Formula, Symmetry, Functional, Distance to the next valence band [eV]
K₅TlF₈, #82, r2SCAN meta-GGA, 0.00
CaLaAgS3, Pnma, r2SCAN meta-GGA, 0.13
YAgSe₂, #113, r2SCAN meta-GGA, 0.39
barium yttrium niobate (Ba₂YNbO₆), #201, r2SCAN meta-GGA, 0.00
Ca₂SnS₄, #65, r²SCAN+rVV10, 0.13
Ba3Zr2O7, I4/mmm, r2SCAN meta-GGA, 0.00
Rb3SmDy2Se6, C2/m, r²SCAN+rVV10, 0.00
C₁₆H₁₆BLiO₂₀, #82, r²SCAN+rVV10, 0.02
C₅H₄CuN₃O, #62, r²SCAN+rVV10, 0.00
Tl5BrCl4, R-3m, r²SCAN+rVV10, 0.38
Ac₂H₄Se, #166, r2SCAN meta-GGA, 0.54
Ag2ZrS3, Cc, r2SCAN meta-GGA, 0.64
Cs₃AlP₂, #14, r²SCAN+rVV10, 0.00
C8H10O4, P-1, r²SCAN+rVV10, 0.53
Li₄GeSiO₆, #5, r2SCAN meta-GGA, 0.09
RuTeSe, #198, r2SCAN meta-GGA, 0.00
Sr₃Ge₂B₆O₁₆, #2, r2SCAN meta-GGA, 0.03
BaCaMgSbP, #36, r²SCAN+rVV10, 0.05
Li₂In₂Te₃S, #5, r²SCAN+rVV10, 0.18
BiRhTeO₆, #163, r2SCAN meta-GGA, 0.17
C₁₈H₁₆N₂O, #2, r²SCAN+rVV10, 0.16
LiBaNpO₅, #15, r2SCAN meta-GGA, 0.23
ScGeNbO₆, #102, r2SCAN meta-GGA, 0.28
Mg₃BeAl₈O₁₆, #186, r2SCAN meta-GGA, 0.00
YBiWO₆, #163, r2SCAN meta-GGA, 1.07
C₄H₁₀O₃S, #14, r²SCAN+rVV10, 0.00
RbTlCdO2, C2/m, r²SCAN+rVV10, 0.53
K2InCl3, Pmmn, r²SCAN+rVV10, 0.00
C₁₄H₁₅ClN₂, #4, r²SCAN+rVV10, 0.00
C12H16N2O4S, C2, r²SCAN+rVV10, 0.01
Sm(SeO₃)Cl, #62, r2SCAN meta-GGA, 0.00
C₁₂H₁₂CdO₆, #20, r²SCAN+rVV10, 0.00